DFT results

With r2SCAN+rVV10, we obtain for a free-standing (101) film of 8 cation layers cut from polar orthorhombic (Pca21) ZrO2 (polar axis c, with 1 H2O taken up on each face and 1 × (H⁺ taken off on the positive face and H⁺ added on the negative face) per 37 Å² cell) (remark: not checked against measurements; sensitive to the arrangement of H; the k-mesh can miss a band edge) an ionization energy I at the face with positive polarization charge of 6.24 eV, an ionization energy of the negative polar surface of 6.67 eV, an electron affinity E_vac − EC on the side with positive bound polarization charge of 2.04 eV, an electron affinity (EA) on the face with negative polarisation charge of 2.47 eV and a calculated bandgap energy (counting any surface states) of 4.20 eV.

With r2SCAN+rVV10, we obtain for a free-standing (100) slab of polar orthorhombic (Pca21) HfO2 with 6 cation layers (polar c axis, bare surfaces) (remark: not checked against measurements; the k-mesh can miss a band edge) a two-surface average ionization energy (IE) of 7.67 eV, a mean of the top- and bottom-surface EAs of 3.38 eV and a calculated bandgap energy (counting any surface states) of 4.29 eV.

With r2SCAN+rVV10, we obtain for an M-phase (P21/c) Hf0.5Zr0.5O2 (111) film with 5 layers of metal ions and vacuum on both sides (alternating Hf/Zr planes, 1 extra O in peroxide form per face per 49 Å² cell) (remark: the same calculation in HSE06 missed its lab check; the k-mesh can miss a band edge) an ionization energy from the bulk VBM at the surface with the higher vacuum level of 7.56 eV and an ionization energy from the bulk VBM at the surface with the lower vacuum level of 7.47 eV.